{"compound": "monoclinic CsHg(CO3)2", "space_group": "#15", "method": "r2SCAN", "electron occupation of the 5p subshell per cesium atom": 6.0, "DOS-weighted average of E − EF over occupied Cs 5p states [eV]": -5.86, "electron occupation of the 5d subshell per mercury atom": 9.8, "DOS-weighted average of E − EF over occupied Hg 5d states [eV]": -5.62, "electron occupation of the 2p subshell per carbon atom": 1.4, "DOS-weighted average of E − EF over occupied C 2p states [eV]": -5.98}
{"compound": "orthorhombic La5Ru2Pt2", "space_group": "#64", "method": "r2SCAN", "electron occupation of the 5d subshell per platinum atom": 9.0, "DOS-weighted average of E − EF over occupied Pt 5d states [eV]": -3.24}
{"compound": "triclinic C13H10Cl2N2PtS", "space_group": "#2", "method": "r2SCAN+rVV10", "electron occupation of the 2p subshell per nitrogen atom": 3.1, "nitrogen 2p band centre (filled states only, valence band top at zero) [eV]": -5.36, "electron occupation of the 1s subshell per hydrogen atom": 0.7, "hydrogen 1s band centre (filled states only, valence band top at zero) [eV]": -5.82, "electron occupation of the 5d subshell per platinum atom": 8.5, "platinum 5d band centre (filled states only, valence band top at zero) [eV]": -2.06}
{"compound": "tetragonal ScTi4Pt5", "space_group": "#123", "method": "r2SCAN", "electron occupation of the 3d subshell per scandium atom": 1.9, "DOS-weighted average of E − EF over occupied Sc 3d states [eV]": -2.58, "electron occupation of the 3d subshell per titanium atom": 2.8, "DOS-weighted average of E − EF over occupied Ti 3d states [eV]": -2.18, "electron occupation of the 5d subshell per platinum atom": 8.9, "DOS-weighted average of E − EF over occupied Pt 5d states [eV]": -4.14}